DFT results

Cr + Sn system (two neutral atoms in free space), b = 0 trajectory on the lowest electronic state found, as a function of relative translational energy
functional: scalar-relativistic PBE0
remark: not checked against measurements
minimum approach distance at an energy of 1 eV: 2.040 angstrom
minimum approach distance at an energy of 3 eV: 1.889 angstrom
minimum approach distance at an energy of 10 eV: 1.654 angstrom
minimum approach distance at an energy of 30 eV: 1.405 angstrom
minimum approach distance at an energy of 100 eV: 1.116 angstrom
minimum approach distance at an energy of 300 eV: 0.847 angstrom